Calculations on H3PO4-mediated Si–N bond cleavage in the Si(NH2)2(OH)-NHSiH3 cluster model of SiN_x in water (3 additional explicit H₂O, etchant at 1 mol L⁻¹, associative reaction path) with ωB97M-V/SMD//B3LYP-D4 (remark: this method missed its lab check) yield an electronic energy of the product complex relative to the isolated reactants of -175.4 kJ/mol.
Calculations on Ir(111) with adsorbed SiH(CH3)3 with optB88-vdW//rev-vdW-DF2 (remark: the same calculation in rev-vdW-DF2 missed its lab check) yield an E_ads (negative if bound) of -0.55 eV and a formation energy referenced to gas-phase CH4, SiH4 and H2 of 0.13 eV.
Calculations on a rearranged form of bare monoclinic HfO2(001), after replacing 5.7 O per nm² by 2 Br each (1.05 nm² cell) with HSE06//r²SCAN+rVV10 (remark: a rebuilt layer, which a real surface needn't reach) yield a vacuum level shift relative to the unmodified surface, referenced to the electrostatic potential deep in the slab of 0.48 eV.
With ωB97M-V//PBE0-D3(BJ), we obtain for the gas-phase reaction Ru(PF3)5 → Ru(PF3)4 + PF3 (remark: this method missed its lab check) an enthalpy change for the reaction at 298 K of 178.6 kJ/mol.
With ωB97M-V/SMD//B3LYP-D4, we obtain for the second transition state in the aqueous oxidation of the Si-Ge bond of SiF3-GeH3 (a cluster model of SiGe) by HO2⁻ (3 further explicit waters, etchant at 1 mol/L, multistep oxidation; at this point: Ge-O forms, Si-Ge breaks, O-O breaks and H transfer) a Wiberg bond index of the Si–Ge bond to the leaving group of 0.57, an IAO charge on the central Si atom of 1.82 e and an IAO-derived partial atomic charge on the Ge being displaced of 0.13 e.
With r²SCAN-D4//ωB97X-D3(BJ), we obtain for the gas-phase dissociation SiF2(OMe) → SiF2 + OCH3 (remark: not checked against measurements) a bond strength (BDE, 0 K) of 2.97 eV.
With r²SCAN+rVV10, we obtain for polar Pca2₁ orthorhombic ZrO2 ((001) film with εxx = εyy = -2% in the film plane, monodomain, index 1 for the long axis, index 3 for the polarization direction relative to fluorite) (remark: not checked against measurements) an elastic stiffness constant C11 of 450 GPa, an elastic stiffness constant C22 of 394 GPa, an elastic stiffness constant C33 of 405 GPa, an elastic stiffness constant C23 of 147 GPa, an elastic stiffness constant C13 of 138 GPa and an elastic stiffness constant C12 of 200 GPa.
With LAK on r²SCAN geometries, we obtain for an O atom (neighbours Ga at 1.86 Å (which has 4 O), Zn at 2.02 Å (4 O), In at 2.19 Å (5 O), In at 2.26 Å (6 O); 2.57 Å from the defect) at an O vacancy (charge 0; the missing O was bonded to 2 In, 1 Ga and 1 Zn; nearest metals In at 2.1 Å, Zn at 2.2 Å, In at 2.3 Å, Ga at 2.4 Å and Zn at 3.3 Å) in a-InGaZnO4 (remark: such values missed their lab check; a learned potential made the glass) a ¹⁷O C_Q of 3.10 MHz and a quadrupolar asymmetry of 0.51.
With r²SCAN + Landauer transport, we obtain for Sn solutes at the symmetric Σ7 (21-30)[0001] tilt boundary in hcp Ru (dopant on Ru site, 3.28 dopant atoms/nm²) (remark: this method missed its lab check on pure metals' clean boundaries; may not be converged) a ΔRA relative to the clean boundary of 0.312 fΩ m², an AR of 0.888 fΩ m², a mean electron reflection probability of 56.5 % and a Landauer conductance divided by cross-sectional area of 0.6368 ×10¹⁵ S/m².
Calculations on a single gas-phase pair of neutral La and Ta atoms (lowest-energy state found, with respect to the isolated atoms) with scalar-relativistic r²SCAN (remark: not checked against measurements) yield a pair potential V(r) at r = 0.4 Å of 8659.4 eV, a pair potential V(r) at r = 0.45 Å of 5974.4 eV, a pair potential V(r) at r = 0.5 Å of 4268.3 eV, a pair potential V(r) at r = 0.6 Å of 2331.3 eV, a pair potential V(r) at r = 0.7 Å of 1329.2 eV and a pair potential V(r) at r = 0.8 Å of 785.4 eV.
With r²SCAN, we obtain for SiC (silicon carbide) in P6_3mc, No. 186 (4H phase, stretched in the [2-1-10] direction, transverse and shear stresses relaxed) a lateral strain in the [0001] direction at 15% elongation of -1.2 %, a lateral strain in the [0001] direction at 17.5% elongation of -1.5 %, a lateral strain in the [0001] direction at 20% elongation of -1.7 %, a lateral strain in the [0001] direction at 22.5% elongation of -2.0 %, a lateral strain in the [0001] direction at 25% elongation of -2.3 % and a lateral strain in the [0001] direction at 27.5% elongation of -2.6 %.
With ωB97M-V//r²SCAN+rVV10, we obtain for RuCp2 adsorbed on dried amorphous SiO2, with strained, exposed Si and 1.4 free OH per nm² (coverage 0.69 per nm², intact) (remark: the same calculation in r2SCAN+rVV10 missed its lab check; one small patch, and a learned potential made the glass; the surface is metastable, as it has a lower form) an adsorption energy E_ads (negative = exothermic) of -0.87 eV.
Calculations on Mo(110) with adsorbed CH3N(C)CH2 with RPBE//rev-vdW-DF2 (remark: the same calculation in rev-vdW-DF2 missed its lab check) yield a formation energy referenced to gas-phase CH4, NH3 and H2 of 3.81 eV.
With r²SCAN+rVV10, we obtain for the reaction Si-N + H2O → Si-OH + H-N of one molecule with one Si-N bond in amorphous silicon nitride with excess silicon and 13 at.% incorporated H (SiN:H, simulated as Si52N56H16) (N bound to 3 Si is displaced from Si with 1 H and 3 N ligands, at a single representative 1.75 Å bond forming Si–N–Si angles of 108° and 125°) (remark: barely checked against measurements; the glass is a bond-switching model; probably about 0.2 eV too low, to judge by coupled cluster on molecules; the attacked bond doesn't fully break) a reaction barrier measured from the free molecule and the empty glass of 1.25 eV.
Calculations on anatase TiO2 with 1 N for O and 1 interstitial H in 16 formula units (lowest arrangement found, stress-free, space group Pm, the ideal anatase cell's axes a ≤ b) with r²SCAN+rVV10 (remark: not checked against measurements) yield a lattice parameter along the a axis of 3.772 angstrom, a b-axis lattice constant of 3.785 angstrom, a c of 9.540 angstrom, a cell volume divided by the number of formula units of 34.05 Å3 and a maximum angular distortion of the unit cell from 90° of 0.2 degrees.
Calculations on the reaction Br* + H* → HBr(g) (recombinative desorption) at the two atoms of one dimer (Si-Br and Ge-H) on H-terminated Si(001)-(2×1) except at the reaction site (surface cell area 2.36 nm²) with ωB97M-V//r²SCAN+rVV10 (remark: not checked against measurements) yield an energy of reaction to the separated products of 2.88 eV.
With r²SCAN+rVV10 on rescaled PBEsol geometries, we obtain for the Mo impurity on the (111) surface of Cu (copper) in Fm-3m, No. 225 (unreconstructed (557) slab with close-packed, square-faceted steps and 12.4 Å terraces, Mo embedded in the outermost layer on central terrace Cu sites at 7.6 Å intervals parallel to the step) (remark: relaxed with another moment than this method's; a lower electronic state may be missing) a magnetic moment on the Mo atom of 1.9 Bohr magnetons.
Calculations on the gas-phase dissociation InH3(py)⁺ (in loosely held pieces) → InH3 + pyridine⁺ (py: pyridine) with ωB97M-V//ωB97X-D3(BJ) (remark: not checked against measurements) yield a dissociation energy D_0 of 2.49 eV.
Calculations on the reaction CH* → C* + H* on Al-terminated γ-TiAl(110) with r²SCAN+rVV10//rev-vdW-DF2 (remark: the same calculation in rev-vdW-DF2 missed its lab check; the slab's lower magnetic state isn't used) yield an activation energy from the adsorbed reactant of 1.23 eV.
Calculations on Mg in place of Ga paired with Hf in place of Ga at the 180° domain wall on (10-10) in wurtzite GaN (the zigzag inversion boundary IDB*, charge 0, defect at (0.333, 0.667, 0) and (-0.333, 0.333, -0.5) of the non-polar parent's cell, one defect per 99 Å² of wall) with r²SCAN+rVV10 (remark: not checked against measurements) yield a magnitude of the defect energy difference between the two domains of 0.022 eV.
With scalar-relativistic LDA, we obtain for a single gas-phase pair of neutral Cu and Hg atoms (lowest-energy spin-unrestricted solution found) (remark: unlike r2SCAN's) a net unpaired electron count at an internuclear distance of 1 Å of 1.
With HSE06-D3(BJ)//r²SCAN+rVV10, we obtain for the etch step *Al + *NH2 + HI(g) → *Al-I + NH3(g) (HI turning NH2 into NH3) on AlN(0001) (top-layer Al sites: 75% Al-NH2, 25% Al-NH3) (1.00 nm² supercell) (remark: not checked against measurements; a better way to the gas may need less; a higher saddle may lie on the way; other bonds change too; the polar slab has an unscreened field; the saddle covers only a later part of the step; the saddle may be that of another motion) an overall barrier height (greatest energy of any state above any preceding one, desorption steps included) of 1.95 eV.
With LDA, we obtain for perovskite SrTiO3:La,Ga (2 La_Sr + 2 Ga_Ti per 8 f.u.) (one quasi-random cell, stress-free, space group Amm2, pseudocubic axes a ≤ b ≤ c) (remark: not checked against measurements; functionals disagree on whether it's polar; the cell is polar, so this may be a frozen ferroelectric's response; omits the quantum motion that keeps real SrTiO3 non-polar; includes local shifts around the defects) an ionic polarization calculated from formal charges of 2.4 μC/cm².
Calculations on CH3CHCH2N(CH3)CH3 adsorbed on Ni/Si-terminated NiSi(111) with RPBE//rev-vdW-DF2 (remark: the same calculation in rev-vdW-DF2 missed its lab check) yield a formation energy referenced to gas-phase CH4, NH3 and H2 of 4.72 eV.
With ωB97X-D3(BJ), we obtain for gaseous FeCpCl(CO)2⁻ (doublet, anion of: dicarbonylchloro(cyclopentadienyl)iron) a net Hirshfeld spin population at the Cl site of 0.08 and a ρ_spin per CO ligand (Hirshfeld) of -0.07.
Calculations on wz-AlN with a cation-site Sc concentration of 41.7% (film orientation (0001), +3% biaxial strain, Al28Sc20N48 simulation cell, one quasi-random structure) with r²SCAN+rVV10 (remark: this method missed its lab check) yield an in-plane optical dielectric constant (perpendicular to c) of 5.25 and an ε∞,∥ of 5.66.
With r²SCAN, we obtain for InP (indium(III) phosphide) in F-43m, No. 216 (shear plane (111), shear direction [-1-12], remaining stresses zero) (remark: past the first instability in r2SCAN) a shortest In–P bond length at peak stress among bonds present in the unstrained crystal of 2.51 angstrom and a longest In-P distance at maximum stress among pairs that are neighbours in the undeformed lattice of 2.74 angstrom.
With r²SCAN+rVV10, we obtain for the reaction Si-O + H2 → Si-H + H-O of one molecule with one Si-O bond in amorphous SiO2 with one OH group per six Si atoms (Si36O75H6 model) (for one 1.64 Å Si–O bond chosen for its low-energy transition state, attacked Si coordinated by 4 O, leaving O by 2 Si, Si–O–Si angle 120°) (remark: the glass is a bond-switching model) a ZPE correction to the energy of the reactant complex (relative to the isolated molecule and pristine glass) of 0.05 eV, a ZPE of the transition state minus that of the free gas and the empty glass of 0.11 eV and a ZPE-corrected minus uncorrected reaction energy (both measured from the free gas and the empty glass) of 0.24 eV.
Calculations on vacancy-compensated La-doped Hf0.5Zr0.5O2 (monoclinic, P21/c) with 6.25% La on cation sites and 1.56% vacancies on O sites (fully relaxed Hf15Zr15La2O63 supercell, one special quasi-random structure) with r²SCAN+rVV10 (remark: not checked against measurements) yield a shortest lattice parameter of the pseudocubic cell of 5.127 angstrom, an intermediate axis length of the pseudocubic unit cell of 5.251 angstrom and a longest pseudocubic axis of 5.280 angstrom.
With PBE0-D3(BJ) on r²SCAN+rVV10 geometries, we obtain for the reaction Si-CH3 + HCl → Si-Cl + CH4 of one molecule with one Si-CH3 bond in porous organosilicate glass (SiCOH) with two methyl groups to three Si (modelled as Si27C18O45H54) (at one 1.84 Å bond picked as typical, with the attacked Si bonded to 3 O and 1 C, and the leaving C to 3 H and 1 Si at angles of 111°, 111° and 112° to the bond) (remark: the same calculation in r2SCAN+rVV10 missed its lab check on reaction energies; the glass is a bond-switching model) a reaction energy ΔE (from the isolated molecule and bare glass, byproduct released as gas, negative if favorable) of -1.05 eV.
With r²SCAN+rVV10 + spin-orbit coupling, we obtain for isolated Se adatom on an unsupported GaSe monolayer (remark: such values missed their lab check) a (+2/+1) level relative to the valence band maximum of -0.75 eV, a (+2/+1) level's depth below the conduction band minimum of 3.32 eV and a defect level ε(+2/+1) with respect to the vacuum level of -6.80 eV.
With HSE, we obtain for Re replacing Si (ReSi) in β-silicon nitride (μ_tot(q = -1) = 0 μB, μ_tot(q = -2) = 1 μB, q = -1 in a metastable atomic configuration) (remark: one charge is never the lowest (negative U); such energies were too low in their lab check) a photon energy of vertical emission on electron capture at charge -1, if radiative of 2.32 eV, a vertical absorption energy for exciting an electron from the defect at charge -2 to the conduction band of 4.02 eV, a vertical optical emission energy, defect to valence band, charge -2 before capture of 1.75 eV and a vertical photoionisation energy for hole release from charge state -1 of 3.45 eV.